According to r²SCAN, GaAlB2Sb4 [Cm] has a hole effective mass (harmonic mean over directions) of 0.128 mₑ. At the r²SCAN level, ZnSnO3 [C2/m] (remark: doubtful) shows a hole effective mass (harmonic mean over directions) of 2.459 mₑ.